We ran DFT-r2SCAN on V_{Se}⁰ (site 2 of 2) in Cd2SSe in No. 24 (32-site supercell) and found that its calculated largest gap near EF is 1.544 eV and its calculated gap between the highest occupied and lowest unoccupied levels is 1.544 eV. When S_{I} (site 1 of 2) in RbKPb2I6 in No. 146 (1 in every 18 substituted) is calculated with DFT-HSE06, the calculated largest gap near EF is 2.199 eV and the calculated gap between the highest occupied and lowest unoccupied levels is 0.000 eV. We ran DFT-HSE06 on a B substitutional on Zn in Ba$_2$ZnO$_3$ in C2/c, #15 (substituted fraction x = 1/4) (remark: doubtful: a hybrid seldom loses a moment, so this one has probably kept a false state from its start) and found that its calculated largest gap near EF is 3.845 eV, its calculated gap between the highest occupied and lowest unoccupied levels is 0.000 eV, its total spin magnetic moment of the cell is 0.000 Bohr magnetons and its largest atomic spin magnetic moment is 0.000 Bohr magnetons. We ran DFT-r2SCAN on Cl_{O} (site 5 of 5) in MgSn2O5 in No. 36 (5% Cl-doped) and found that its calculated largest gap near EF is 2.450 eV and its calculated gap between the highest occupied and lowest unoccupied levels is 0.000 eV. We ran r2SCAN+rVV10 on Hg_{Al} (next to 1 As and 3 Sb) in InAl3AsSb3 in No. 6 (1 in every 12 substituted) and found that its calculated largest gap near EF is 0.477 eV and its calculated gap between the highest occupied and lowest unoccupied levels is 0.000 eV. We ran DFT-HSE06 on Pb_{Al} (site 1 of 2) in Ga3AlP4 in No. 156 (1 in every 6 substituted) and found that its calculated largest gap near EF is 0.804 eV and its calculated gap between the highest occupied and lowest unoccupied levels is 0.000 eV. We ran DFT-HSE06 on Al_{Ge} (site 2 of 7) in Ge7SSe3Te3 in No. 8 (1 in every 28 substituted) and found that its calculated largest gap near EF is 0.576 eV and its calculated gap between the highest occupied and lowest unoccupied levels is 0.000 eV. When Li_{Zn} (next to 1 S and 3 Se) in MgZnSSe in No. 8 (1 in every 8 substituted) is calculated with DFT (LDA), the calculated largest gap near EF is 1.876 eV and the calculated gap between the highest occupied and lowest unoccupied levels is 0.000 eV. We ran MGGAC on rhombohedral Sb2Te3 in R-3m and found that its calculated largest gap near EF is 0.476 eV and its calculated gap between the highest occupied and lowest unoccupied levels is 0.476 eV. As measured, it has a band gap of 0.3 eV (rhombohedral). When Cu_{Zn} (site 6 of 7) in CdZn7Te8 in No. 8 (1 in every 21 substituted) is calculated with DFT-PBEsol, the calculated largest gap near EF is 0.802 eV and the calculated gap between the highest occupied and lowest unoccupied levels is 0.000 eV. We ran HISS on a neutral Br-on-Cl antisite in a sheet of ZrBrCl (36-atom cell) and found that its calculated largest gap near EF is 1.624 eV and its calculated gap between the highest occupied and lowest unoccupied levels is 1.624 eV. When Li_{Sb}⁰ in Rb2Li4SbBi in No. 25 (32-site supercell) is calculated with DFT (LDA), the calculated largest gap near EF is 0.651 eV and the calculated gap between the highest occupied and lowest unoccupied levels is 0.000 eV. We ran r2SCAN0 on Mg_{Zn}⁰ (site 2 of 2) in MgHg2Zn2S5 in No. 160 (30-site supercell) and found that its calculated largest gap near EF is 2.688 eV and its calculated gap between the highest occupied and lowest unoccupied levels is 2.688 eV. When Si_{Ga} (6-fold site) in YSc5Ga2N8 in No. 8 (1 in every 6 substituted) is calculated with DFT-PBEsol, the calculated largest gap near EF is 0.524 eV and the calculated gap between the highest occupied and lowest unoccupied levels is 0.000 eV. When V_{K}⁰ in KAgO2 in No. 47 (32-site supercell) is calculated with DFT-HSE06 (remark: doubtful: a hybrid seldom loses a moment, so this one has probably kept a false state from its start), the calculated largest gap near EF is 2.186 eV, the calculated gap between the highest occupied and lowest unoccupied levels is 0.000 eV, the total spin magnetic moment of the cell is 0.000 Bohr magnetons and the largest atomic spin magnetic moment is 0.000 Bohr magnetons. When KGeTaS5 in No. 2 is calculated with DD-r2SCANH, the calculated largest gap near EF is 2.034 eV and the calculated gap between the highest occupied and lowest unoccupied levels is 2.034 eV.